{"formula": "cubic PbHfO₃", "sg": "Pm3̄m, no. 221", "case": "input space group Pmmm, No. 47", "xc": "DFT (PBE)", "crystallographic density D_x [g/cm^3]": 9.976, "⟨d_NN⟩ [Å]": 2.254, "unit cell dimension a [Å]": 4.164, "d_min(Pb–any atom) [Å]": 2.944}
{"formula": "trigonal MoSiC₂", "sg": "P3m1, no. 156", "case": "biaxially strained by +1.6% in the (0001) plane", "xc": "DFT (PBE)", "electronic density of states near the Fermi level (within about 0.2 eV) [states/eV per atom]": 0.303, "average Fermi velocity [10⁵ m/s]": 3.384, "energy relative to the unstrained structure [meV per atom]": 8.015, "mean in-plane stress σ_∥ (positive = tensile) [GPa]": 6.577}